First-principles data

At the r²SCAN+rVV10 level, a single Si adatom on W(100) (remark: not checked against measurements; the program warned about an electronic state; the slab's magnetism may be an artefact) shows an E<sub>ad</sub>, free-atom reference (negative for exothermic adsorption) of -7.255 eV.
At the DFT-PBEsol level, Mg hopping along the Rh/TiN coincidence interface (Rh(111) ∥ TiN(111), Ti-terminated) (near-coincidence 16:13 cell, rotated through 13.9°, TiN layer under -0.4% and -0.4% in-plane strain) (remark: the same calculation in r2SCAN missed its lab check; an idealized interface; metastable, as the host can rebuild around the defect) shows a total activation energy for diffusion along [-101] of 3.54 eV, a total activation energy for diffusion along [1-21] of 3.54 eV, an activation energy in the easiest direction minus the bulk value of -0.39 eV and an activation energy of the triple product sδD_gb minus that of bulk diffusion (easiest direction) of -0.54 eV.
At the harmonic transition-state theory on rev-vdW-DF2 level, MoO<sub>2</sub>Br<sub>2</sub>(a) → MoO<sub>2</sub>Br(a) + Br(a) on the Mo(321) surface with a preadsorbed oxygen density of 10.8 atoms/nm² (supercell area of 1.11 nm²) (remark: this method missed its lab check on clean surfaces' barriers; the layer rearranges into a higher form than its reference, and a lower one may exist; may be too fast, as any rise to the separated fragments isn't counted) shows a log10(k<sub>1</sub>/s⁻¹), forward step, T = 200 °C of 6.9, a log10(k<sub>1</sub>/s⁻¹), forward step, T = 300 °C of 7.9, a log10(k<sub>1</sub>/s⁻¹), forward step, T = 400 °C of 8.6 and a log10 of the reactive sticking probability at 300 °C, assuming no blocking by the layer of 0.0.
According to TASK, Ga on As's site near the interface of Al2O3 on In0.5Ga0.5As(110) (0.7 Å into the In0.5Ga0.5As from interface 1, the upper (110) face of In0.5Ga0.5As against Al2O3, at a site bonded to 1 Al + 2 Ga + 1 In) (remark: one site in one model; one charge is only metastable; includes a wider rearrangement of the stack; the same calculation in HSE06 missed its lab check) has a thermodynamic charge-state transition energy (+2/+1) from the valence band top of In<sub>0.5</sub>Ga<sub>0.5</sub>As of -0.35 eV and a thermodynamic charge-state transition energy (+1/0) from the valence band top of In<sub>0.5</sub>Ga<sub>0.5</sub>As of -0.12 eV.
According to harmonic transition-state theory on rev-vdW-DF2, NiCl<sub>2</sub>* dissociation to NiCl* and Cl* on the Ni/Si-terminated NiSi(111) surface at a preadsorbed I coverage of 5.2 nm⁻² (supercell area of 1.16 nm²) (remark: this method missed its lab check on clean surfaces' barriers; the layer rearranges into a higher form than its reference, and a lower one may exist; the barrier may be too high, as the path starts above the reactants' lowest state; the saddle has no imaginary mode on a rigid slab; the saddle is mainly another motion than the bond's breaking) has a log10 of the reverse reaction rate per site in s⁻¹ at unit coverages and 300 °C of 3.4.
According to DD-r²SCAN + one-dimensional multiphonon theory with HSE06 coupling, Cu on Zn's site next to a vacancy of O in wurtzite ZnO (P63mc) (net spin 1 μB at charge +2 and 0 μB at charge +1) (remark: from an extrapolated curve; such values missed their lab check badly, and real capture can be far faster) has a direct nonradiative multiphonon hole capture cross section at T = 300 K, initial charge state +1 of 1.3e-23 cm².
At the r²SCAN+rVV10 level, the etch step (*Si)3CF + HF(g) → (*Si)2CHF + *SiF (HF breaking the C-Si back bond) on F-covered 4H-SiC(000-1) with one adatom bound to each topmost C (cell area 0.98 nm²) (remark: on the hexagonally stacked one of this polytype's two terraces) shows a pre-reaction highest occupied energy level of the slab with respect to vacuum of -7.76 eV and an E<sub>LUMO</sub> − E<sub>vac</sub> of the slab before reaction of -5.63 eV.
At the optB88-vdW on rev-vdW-DF2 geometries level, an ordered monolayer of the phosphonic acid C8H19O3P (R-PO(OH)2 → RPO3H* + H*, R = octyl, H* on a surface anion) on bare MgO(100) (3.25 molecules per nm², 2 per cell) (remark: this kind of calculation missed its lab check; such changes were mostly too negative) shows a Φ<sub>coated</sub> − Φ<sub>uncoated</sub> (step in E<sub>vac</sub> at zero band bending) of 0.99 eV.
According to LAK on r²SCAN geometries, an O atom (bonded to 2 In and 1 Zn; 2.80 Å from the defect) at an O vacancy holding one H (charge -1; as H on metal; the missing O was bonded to 1 In and 3 Zn; nearest metals Zn at 1.7 Å, Zn at 1.9 Å, In at 2.0 Å, Zn at 2.1 Å and Zn at 3.3 Å) in amorphous indium gallium zinc oxide with an atomic ratio of In:Ga:Zn = 3:1:2 (remark: such values missed their lab check; a learned potential made the glass; it may ionize in a larger cell; metals trap two of the electrons, and in HSE06 such forms are almost never as stable as charge +1) has a C_Q(¹⁷O) of 4.70 MHz.
According to PBE0-D3(BJ)//ωB97X-D3(BJ), the gas-phase ligand exchange Ni(acac)2 + SiCl4 → Ni(acac)Cl + SiCl3OC(CH3)(CHC(CH3)(O)) (acac: acetylacetonate) (remark: not checked against measurements; a ground state's spin is unsure) has a TS enthalpy at 298 K vs. separated reactants (triplet path, step 1 of 2) of 7.3 kJ/mol.
At the r²SCAN+rVV10//rev-vdW-DF2 level, the elementary step NH* → H* + N* on NH/Ir(211) (9.1 NH nm⁻² preadsorbed) (supercell area of 1.09 nm²) (remark: the same calculation in rev-vdW-DF2 missed its lab check on clean surfaces' barriers; the barrier may be too high, as the path starts above the reactants' lowest state; the layer rearranges into a higher form than its reference, and a lower one may exist) shows an activation energy (E<sub>a</sub>) relative to the adsorbed reactant state of 1.25 eV and a ΔΔE_TS (covered − clean, each vs. gas phase) of 1.33 eV.
According to HSE06 ΔSCF on r²SCAN+rVV10 geometries, a surface F atom (bonded to Al; 0.1 Å below the adsorbate-free surface's top heavy atom; one of 2 alike) beside intact adsorbed HF on AlN(0001), with three F for every four top Al atoms (coverage 1.00 per nm²) (remark: its lab check passed, but had no case like this; the slab has an unscreened polarization field; partly dissociated, with a bond stretched by over 18%; the slab's own field lowers the top's lines by roughly 0.55 eV against the substrate's; a bond of the surface opens) has an E<sub>B</sub>(F 1s) (adsorbate-free surface E<sub>vac</sub> = 0, calibrated to one experimental line) of 690.53 eV.